Calculated properties

Crystal	Space group	Case	Theory	Result
ZrPt5Cu2	I4/mmm	-	PBEsol	single-crystal elastic constant C33 274.9 GPa; single-crystal elastic constant C44 127.0 GPa; isotropic Poisson ratio (VRH) 0.333; longitudinal sound speed in the polycrystalline material 4.563 km s⁻¹; speed of sound (shear waves, polycrystal) 2.285 km s⁻¹; Debye temperature derived from elastic moduli 312.2 K
WTi₂Ge₂	P4/mbm	-	PBEsol	single-crystal elastic constant C33 239.4 GPa; single-crystal elastic constant C44 123.1 GPa; isotropic Poisson ratio (VRH) 0.273; longitudinal sound speed in the polycrystalline material 5.755 km s⁻¹; speed of sound (shear waves, polycrystal) 3.214 km s⁻¹; Debye temperature derived from elastic moduli 430.2 K
Lu3TiSn2N2	P3m1	-	PBEsol	single-crystal elastic constant C33 229.9 GPa; single-crystal elastic constant C44 78.70 GPa; isotropic Poisson ratio (VRH) 0.238; longitudinal sound speed in the polycrystalline material 4.685 km s⁻¹; speed of sound (shear waves, polycrystal) 2.746 km s⁻¹; Debye temperature derived from elastic moduli 350.5 K
Ca5Pt2Sn	I4/mcm	-	PBEsol	single-crystal elastic constant C33 55.08 GPa; single-crystal elastic constant C44 24.76 GPa; isotropic Poisson ratio (VRH) 0.291; longitudinal sound speed in the polycrystalline material 3.595 km s⁻¹; speed of sound (shear waves, polycrystal) 1.951 km s⁻¹; Debye temperature derived from elastic moduli 216.7 K
Ti2S	P63/mmc	on the lattice of Ti2Se	PBEsol	single-crystal elastic constant C33 217.4 GPa; single-crystal elastic constant C44 73.95 GPa; isotropic Poisson ratio (VRH) 0.212; longitudinal sound speed in the polycrystalline material 6.568 km s⁻¹; speed of sound (shear waves, polycrystal) 3.969 km s⁻¹; Debye temperature derived from elastic moduli 508.6 K
Zr₂Mo₂S₅Te₃	P3m1	-	r2SCAN+rVV10	single-crystal elastic constant C33 46.93 GPa; single-crystal elastic constant C44 9.55 GPa; isotropic Poisson ratio (VRH) 0.328
CuScSe₂	R-3m	-	vdW-DF-cx	single-crystal elastic constant C33 198.8 GPa; single-crystal elastic constant C44 0.94 GPa; isotropic Poisson ratio (VRH) 0.409
Zn₂SbTi₃O₈	R-3m	-	r2SCAN	single-crystal elastic constant C33 323.4 GPa; single-crystal elastic constant C44 62.36 GPa; isotropic Poisson ratio (VRH) 0.321; longitudinal sound speed in the polycrystalline material 6.692 km s⁻¹; speed of sound (shear waves, polycrystal) 3.433 km s⁻¹; Debye temperature derived from elastic moduli 507.2 K